First-principles data

Formula & Symmetry & System & Method & Remark & Net spin moment of the cell [μB] & Largest spin moment on one atom [μB] \\
\hline
Sr₅IrSnN₂ & P4/mmm & V_N⁰ defect, 36-atom cell & HSE & not the ground state & 8.326 & 0.861 \\